Calculated properties

Crystal & Space group & System & Functional & Remark & Result \\
\hline
decomposition of adsorbed C2H5 to adsorbed CH3 and adsorbed CH2 on the Ir(100) surface & - & - & optB88-vdW//rev-vdW-DF2 & not checked against measurements & reaction energy with each species adsorbed separately -0.11 eV \\
amorphous Ga-Zn-O with Ga:Zn = 5:1 & - & O atom (bonded to 3 Ga at 1.84 to 1.98 Å), undefected host, quenched structure no. 4 & r2SCAN with semicore states & such values missed their lab check; a learned potential made the glass & NQCC C_Q for ¹⁷O 5.39 MHz \\
gaseous Ir(OAc) & - & name: (acetato)iridium & binary-encounter-Bethe (BEB) theory on Hartree-Fock orbitals with an ωB97M-V threshold & not checked against measurements; its ionization threshold is unsure; a ground state's spin is unsure & rate coefficient for ionization by electron impact (Maxwell–Boltzmann distribution, k_BT_e = 2 eV) 5.5e-16 m³/s; rate coefficient for ionization by electron impact (Maxwell–Boltzmann distribution, k_BT_e = 3 eV) 3.6e-15 m³/s \\
molybdenum monocarbide & P-6m2 & Au_Mo defect, chemical potentials bounded by the elemental phases or spontaneous vacancy formation, competing compounds not considered & optB86b-vdW on r2SCAN geometries & not checked against measurements & heat of solution of bulk gold at the Mo-rich limit 4.85 eV; heat of solution of bulk gold at the C-rich limit 4.40 eV \\
Pt & Fm-3m & Bi on Pt's site at the 1/2⟨110⟩ 60° dislocation, Burgers vector 1/2⟨110⟩, line along ⟨110⟩, glide plane (111), one defect per 8.3 Å of line & DFT (PBEsol) & the same calculation in r2SCAN missed its lab check in other metals & defect–dislocation interaction energy, with attraction counted as positive 1.11 eV \\
MgZnO2 in space group Pmc2₁ with 3.12% Sb substitution on the Mg sublattice, 6.6×10²⁰ cm⁻³ & - & ordered alloy, periodically repeated neutral dopants, lattice constants fixed at the undoped r2SCAN values, no SOC & LAK on r2SCAN geometries & not checked against measurements & EF − EC (undoped host with the same number of electrons in jellium) 0.741 eV \\
AlSb (space group F-43m) doped with 5.4×10²⁰ cm⁻³ Te occupying 3.12% of the Sb sublattice & - & without spin-orbit coupling, r2SCAN+rVV10 cell size and shape kept as before doping, periodically spaced neutral dopants & HSE06 on r2SCAN geometries & this method missed its lab check; the sampled k-points may miss some valleys & EF − EV 1.920 eV; electron Drude effective mass 0.408 m_e; ωp (unscreened) 1.34 eV \\
H2O2/HF(aq) oxidation of Si(OH)3-H (Si-H bond) & - & 3 additional explicit water molecules, 1 M preassociated etchant, stepwise oxidation & ωB97M-V/SMD//B3LYP-D4 & this method missed its lab check & effective activation Gibbs energy at 25 °C (maximum rise above the lowest preceding minimum, reactants included) 119.6 kJ mol⁻¹; log₁₀(k_TST/s⁻¹) per bond (25 °C, [preassociated etchant] = 1 M) -8.2 \\
gaseous Cr(CO)5(NCMe)⁺ & - & doublet, cation of: (acetonitrile)pentacarbonylchromium & ωB97X-D3(BJ) & - & ZPE correction 2.416 eV \\
amorphous InGaZnO_x (In/Ga/Zn molar ratio 5/1/6) & - & In atom (with a share of the trapped electrons; neighbours O at 2.10, 2.42, 2.48, 2.49 and 2.56 Å; nearest metal Zn at 2.52 Å; 2.66 Å from the defect) at interstitial H (charge -1; as a hydroxyl; nearest metals Zn at 2.3 Å, Zn at 2.6 Å, In at 2.7 Å, In at 2.9 Å and In at 2.9 Å) & r2SCAN ΔSCF & not checked against measurements; a learned potential made the glass; it may ionize in a larger cell; metals trap two of the electrons, and in HSE06 such forms are almost never as stable as charge +1; includes a lasting rearrangement of the glass; without the cell's charged background, about 0.2 eV higher per unit of positive charge & In 3d XPS binding energy shift vs. the mean over In atoms in the defect-free film -0.18 eV \\
an extra Ni atom in hydrogenated amorphous carbon (a-C:H) with 36% H & - & charge +2, Fermi level at mid-gap, mean over cells' lowest sites & PBEsol on r2SCAN geometries & not checked against measurements; the glass is a bond-switching model; charge or spin leaves the guest in some cells; an electronic state is unsure & formation energy in the Ni-rich limit (bulk Ni reference) 4.43 eV; solution energy relative to a free Ni atom -1.03 eV \\
polar o-phase (Pca21) Hf0.5Zr0.5O2 (111) layer between two grounded Ir (111) contacts & - & 6 cation planes thick, ordered alloy, fcc Ir strained to fit the film, abrupt single-domain model, polarization counted from cubic fluorite, with 1/2 O added and 1/2 H added for each outermost cation at its top interface, polarized toward the top interface & PBEsol on r2SCAN+rVV10 geometries & not checked against measurements & n-type Schottky barrier shift at the top interface with respect to the stoichiometric case 0.58 eV \\
hydrogenated silicon-rich silicon nitride (SRN, a-SiN:H, H atomic fraction 13%) represented by Si52N56H16 & - & reaction Si-H + HBr → Si-Br + H2 of one molecule with one Si-H bond, at a representative 1.48 Å bond, Si site with 1 H, 2 N and 1 Si, departing H bonded to 1 Si & PBE0-D3(BJ) on r2SCAN+rVV10 geometries & the glass is a bond-switching model; the highest of 3 saddles; a higher saddle may lie on the way & theoretical band gap Eg at Γ for the transition structure 4.22 eV \\
hydroxylated monoclinic HfO2(-111), with 2.3 terminal OH and 2.3 bridging OH per nm² & - & Hf atom (bonded to 4 N, and to O of the surface) of intact adsorbed Hf(NEt2)4, coverage 0.57 per nm² & HSE06 ΔSCF on r2SCAN+rVV10 geometries & not checked against measurements; at best metastable, as a reacted form is lower; less sure for a transition metal in a compound & core-level Hf 4f7/2 binding-energy shift (relative to Hf bonded to 4 N in gaseous Hf(NEt2)4) -0.18 eV \\
amorphous GeSe & - & reaction Ge-Se + HF → Ge-F + H-Se of one molecule with one Ge-Se bond, at one 2.4 Å bond picked as typical, with the attacked Ge bonded to 2 Se and 2 Ge, and the leaving Se to 2 Ge at an angle of 96° to the bond & rev-vdW-DF2 on r2SCAN+rVV10 geometries & not checked against measurements; a learned potential made the glass & energy of the pre-reaction complex relative to the gas-phase molecule and the bare glass -0.29 eV \\
diamond (carbon) & - & Be_C-Vac_C, charge -1, spin 1/2, about Cs symmetry, nucleus: Be with 3 C at 1.74 to 1.81 Å, part of the defect, 2.31 Å from the atom with the most spin & PBEsol on HSE06 geometries & - & isotropic hyperfine coupling constant for ⁹Be 3.49 MHz; dipolar hyperfine coupling constant T of ⁹Be (A∥ = a_iso + 2T) -0.80 MHz; ⁹Be quadrupole coupling constant -0.60 MHz; atomic spin population (Voronoi partitioning) 0.006 electrons \\